Simulation summary

Crystal & Space group & System & Theory & Result \\
\hline
monoclinic Y2HfO5 & C2/c & Ta dopant on a Hf site, 1 of 4 replaced & r2SCAN+D3(BJ) & net magnetic moment of the simulation cell (spin only) 1 μ_B; largest single-site spin moment (m_max) 0.403 μ_B \\
monoclinic In7GaTe4Se4 & Pm & - & r2SCAN+D3(BJ) & lattice parameter along the a axis 7.173 Å; b 4.141 Å; c-axis length 17.32 Å \\